a free-standing (011) film of 4 cation layers cut from polar orthorhombic (Pca21) ZrO2 (polar axis c, with 1 × (OH⁻ added on the positive face and H⁺ added on the negative face) per 38 Å² cell) was studied in PBEsol on r2SCAN+rVV10 geometries (remark: not checked against measurements; sensitive to the arrangement of H), where its vacuum-level shift on going from the negatively to the positively polarised face equals 0.92 eV.
Within r2SCAN+rVV10, H2O adsorbed on a full inhibitor layer of butanethiol (bound by BuSH → C4H9S* + ½ H2; 5.7 per nm²) on bare Ru(0001) (1.57 nm² cell) is found to have a μ_cell(after adsorption) − μ_cell(before adsorption), positive for the positive end outward of -0.01 e Å, a ΔΦ_ads of 0.00 eV, a zero-point energy correction to the adsorption energy of 0.08 eV and a ΔS_ads^harm at 250 °C, 1 bar of -136 J/(mol K).
Within LDA, monoclinic (P21/c) Hf0.5Zr0.5O2 with Gd on 3.12% of the cation sites, Sc on 3.12% of the cation sites and compensating vacancies on 1.56% of the O sites (stress-free, one quasi-random Hf15Zr15GdScO63 cell) is found to have a mean static dielectric constant at fixed strain of 18.2, a lowest principal low-frequency permittivity at constant strain, electronic plus ionic of 15.1, an intermediate principal static κ at fixed strain of 18.9 and a largest eigenvalue of the static dielectric tensor at fixed strain of 20.6.
Within HISS, substitutional F on the C site (FC) in 4H-SiC (P6₃mc) (on the quasi-cubic site of C, net spin 0 μB at charge +1 and 1 μB at charge 0) is found to have a configuration coordinate displacement ΔQ for the +1/0 transition of 2.04 amu^½ Å and a peak atomic displacement for the +1/0 charge-state pair of 0.31 angstrom.
RhI₃ adsorbed at the Si-terminated (011) face of MnP-structured RhSi, with axes b < a < c was studied in detailed balance with unit sticking on r2SCAN+rVV10//rev-vdW-DF2 (remark: the same calculation in rev-vdW-DF2 missed its lab check on binding energies), where its log10 of the desorption rate constant in s⁻¹ at 200 °C equals -39.0, its log10 of the desorption rate constant in s⁻¹ at 300 °C equals -29.1 and its log10 of the desorption rate constant in s⁻¹ at 400 °C equals -22.1.
An O atom (bonded to 2 In, 1 Ga and 1 Zn; 3.61 Å from the defect) at interstitial H (charge -1; as a hydroxyl; nearest metals Ga at 2.2 Å, In at 2.5 Å, Zn at 2.6 Å, Ga at 2.7 Å and Ga at 2.8 Å) in non-crystalline InGaZnO₄ formed by cooling at 3 kelvin per picosecond was studied in r2SCAN (remark: not checked against measurements; a learned potential made the glass; it may ionize in a larger cell; metals trap two of the electrons, and in HSE06 such forms are almost never as stable as charge +1; includes a lasting rearrangement of the glass; without the cell's charged background, about 0.2 eV higher per unit of positive charge; with the core hole its sign may differ), where its O 1s binding energy shift in the initial-state approximation, relative to the O mean in the pristine film equals -0.06 eV and its initial-state O 1s core-level binding energy shift relative to the same atom in the defect-free structure equals -0.20 eV.
Within B2GP-PLYP-D3(BJ)//ωB97X-D3(BJ), the gas-phase dissociative ionization e⁻ + Co(MeCp)(CO) → Co(MeCp) + CO⁺ + 2 e⁻ (remark: not checked against measurements; spin-contaminated) is found to have a thermodynamic threshold energy at 0 K of 16.17 eV.
the reaction CH₃C(CH₂)CH₃* + O* → CH₃C(CH₂)CH₂* + OH* on the Mo(110) surface was studied in RPBE//rev-vdW-DF2, where its activation barrier from reactants adsorbed at infinite separation equals 1.34 eV.
Within r2SCAN-D4//ωB97X-D3(BJ), the gas-phase dissociative ionization e⁻ + InH2(NEt2) → InH(NEt2)⁺ + H + 2 e⁻ (remark: not checked against measurements) is found to have a thermodynamic threshold energy at 0 K of 8.93 eV.
Within B3LYP-D4/C-PCM, the fifth transition state in the aqueous cleavage of the Si-N bond of Si(NH2)2F-NHSiH3 (a cluster model of silicon nitride) by HF2⁻ with NH4⁺ (3 further explicit waters, etchant at 1 mol/L, its parts already together, associative path; at this point: H transfer) is found to have a Si–N_LG distance (LG: leaving group) of 1.961 angstrom and a modulus of the imaginary frequency ωi of 942 cm⁻¹.
An O atom (bonded to 4 In; 3.68 Å from the defect) at an O vacancy (charge +2; the missing O was bonded to 2 In and 2 Zn; nearest metals Zn at 2.2 Å, In at 2.4 Å, In at 2.5 Å, Zn at 2.7 Å and Ga at 3.4 Å) in a-In–Ga–Zn–O with cation ratio In:Ga:Zn = 3:1:1 was studied in LAK on r2SCAN geometries (remark: such values missed their lab check; a learned potential made the glass), where its C_Q(¹⁷O) equals -1.67 MHz.
An As–F defect pair (As_Si–Fᵢ) in α-quartz SiO₂ (P3₂21) (charge -1, spin 1/2, about C1 symmetry, nucleus: As with 4 O at 1.77 to 1.86 Å and 1 F at 1.84 Å, part of the defect and with the most spin) was studied in PBEsol on HSE06 geometries (remark: this charge is never the stable one; the isotropic part lacks core polarization; in a test radical the isotropic part was over 25% off the all-electron value), where its ⁷⁵As isotropic hyperfine coupling constant a_iso equals 4575 MHz and its b(⁷⁵As) (anisotropic hf term, A∥ = a + 2b) equals 74.5 MHz.
the Σ3 (10-10) twin boundary in corundum Al2O3 was studied in r2SCAN (remark: not checked against measurements), where its interfacial energy of the grain boundary equals 0.285 J m-2 and its boundary excess volume Vxs per unit area equals 0.04 angstrom.
Substitutional Al on the Hf site (AlHf) in monoclinic ordered Hf₀.₅Zr₀.₅O₂ (Pc) (polar orthorhombic phase, Hf and Zr in alternate (001) planes, charge 0, spin 1/2, about C1 symmetry, nucleus: Zr with 7 O at 2.01 to 2.40 Å, 2.4 Å from the atom with the most spin) was studied in r2SCAN on HSE06 geometries (remark: a lower, rearranged state exists), where its CQ(⁹¹Zr) equals -48.9 MHz and its N↑ − N↓ in the atom's Voronoi cell equals -0.007 electrons.
Within RPBE ΔSCF on r2SCAN+rVV10 geometries, a C atom (bonded to 3 H and O) of intact adsorbed SiMe3(OMe) on bare CoSi2(111), ending in a Si-Co-Si trilayer (coverage 0.91 per nm²) (remark: not checked against measurements) is found to have a core-level C 1s binding-energy shift (relative to C bonded to 3 H and O in gaseous SiMe3(OMe), after adding the adsorbate-free surface's work function) of -0.65 eV.
Within rev-vdW-DF2//r2SCAN+rVV10, TiCl4 adsorbed on Ge(110), with one H on each top Ge atom (coverage 0.74 per nm², intact) (remark: not checked against measurements) is found to have an adsorption energy E_ads (negative = exothermic) of -0.32 eV.